DFT results

hydrogenated amorphous silicon carbonitride (a-SiCN:H, 39 at.% H, Si<sub>36</sub>N<sub>22</sub>C<sub>28</sub>H<sub>54</sub> cell), reaction Si-C + NH3 → Si-NH2 + H-C of one molecule with one Si-C bond, at one 1.96 Å bond picked for a low transition state, with the attacked Si bonded to 1 N and 3 C, and the leaving C to 1 H and 3 Si at angles of 102°, 111° and 121° to the bond by PBE0-D3(BJ) on r²SCAN+rVV10 geometries (remark: not checked against measurements; the glass is a bond-switching model) → energy of the unreacted molecule adjacent to the bond vs. the isolated molecule and guest-free glass -0.36 eV